Compound  Symmetry  Case  Method  Remark  Result
RuAlGa (Ga content 26.7%)  Pm$\bar{3}$m, no. 221  substitutionally disordered alloy  r2SCAN meta-GGA  -  mean atomic volume 13.3 Å^3/atom
Cu2NiO3  Pmmn  (001) surface, ending in Ni over O and 2 Cu  r²SCAN+U  -  E$_{CBM}$ − E$_{SS}$ (lowest unoccupied surface state) 0.27 eV; direction-averaged surface stress (tensile positive) 1.1 N/m
monoclinic Bi$_{2}$(SeO$_{3}$)$_{2}$(SeO$_{4}$)  C2/c, no. 15  (100)-oriented surface, outermost layer O, subsurface O and Bi, from the bulk band edges  HSE06 hybrid DFT  -  IP 7.96 eV
monoclinic Cu$_{2}$HgGeTe$_{2}$Se$_{2}$  C2, no. 5  (110)-oriented surface, outermost layer a half-occupied layer of Hg, subsurface Te and, on the other side, outermost layer a half-occupied layer of Hg, subsurface Se  r²SCAN+rVV10  -  surface energy averaged over both terminations 0.51 J/m2; average isotropic surface stress (positive = tensile) -0.1 N/m
C18H6F6N2O4  P21/c  self-trapped electron  r²SCAN+rVV10  the carrier may be free  self-trapping energy 0.18 eV
monoclinic GeTa$_{2}$O$_{6}$  Cc, no. 9  antisite Ta on the Ge sublattice ($\mathrm{Ta_{Ge}}$)  r²SCAN with HSE06 band edges  -  emission FWHM at 300 K for hole capture in charge state +2 0.64 eV
Sr2Cu2CoO2S2  I4/mmm  (101) surface, ending in S over Cu and, on the other side, ending in CoO over S  r2SCAN meta-GGA  -  surface energy averaged over both terminations 0.88 J/m2; E − E$_{VBM}$ of occupied surface states 0.32 eV; average isotropic surface stress (positive = tensile) 1.2 N/m
tetragonal Y$_{5}$AgTe$_{4}$  I4/m, no. 87  (110)-oriented surface, outermost layer Te, subsurface Y  r²SCAN+rVV10  -  direction-averaged surface stress (tensile positive) 0.8 N/m